Task: estimate the DFT (r2SCAN) result for CoNi₁₄Cu intermetallic in Amm2, No. 38.
Answer: mean Bader charge on cobalt atoms 0.21 e, mean Bader charge on nickel atoms -0.01 e and mean Bader charge on copper atoms 0.00 e